Simulation summary

Formula, Space group, System, Functional, Result
Co2Pd3, No. 139, "double counting: fixed, kelvin: 600", PBEsol+DMFT at 600 K with a fixed double counting, "minimum of the magnetic-ion character at the VBM and at the CBM (DMFT, 0 if gapless or if the gap is set by a wide band) 0.00 %; mean persistent Co moment (DMFT) 1.90 μB"
Zr2Nb2C3, C2/m, -, r2SCAN+DMFT at 600 K with a fixed double counting, "minimum of the magnetic-ion character at the VBM and at the CBM (DMFT, 0 if gapless or if the gap is set by a wide band) 0.00 %"
La3Co8Tl2, No. 164, "double counting: fixed, bands: r2scan, kelvin: 600", r2SCAN+DMFT at 600 K with a fixed double counting, "minimum of the magnetic-ion character at the VBM and at the CBM (DMFT, 0 if gapless or if the gap is set by a wide band) 0.00 %"
ZrTi3Mo2Fe12, No. 189, "double counting: fixed, bands: pbesol, kelvin: 600", PBEsol+DMFT at 600 K with a fixed double counting, "minimum of the magnetic-ion character at the VBM and at the CBM (DMFT, 0 if gapless or if the gap is set by a wide band) 0.00 %"